Al4Te4BrClI2 [P1]; HSE06+D3; mean distance from Br to its nearest neighbour 2.261 Å
Os3O6Br5Cl [Fmm2]; r2SCAN+D3(BJ); mean distance from Br to its nearest neighbour 2.497 Å
KBr2 [C2/m]; GGA-PBEsol; mean distance from Br to its nearest neighbour 2.743 Å
MoBr4 [C2/m]; r2SCAN+rVV10; mean distance from Br to its nearest neighbour 2.517 Å
KAgReBr3Cl3 [P1]; r²SCAN; mean distance from Br to its nearest neighbour 2.528 Å
CsIBr [Cm]; HSE; mean distance from Br to its nearest neighbour 2.735 Å; mean distance from I to its nearest neighbour 3.126 Å
Cs2Fe2IBr5 [Cm]; GGA-PBEsol; mean distance from Br to its nearest neighbour 2.385 Å; mean distance from I to its nearest neighbour 2.570 Å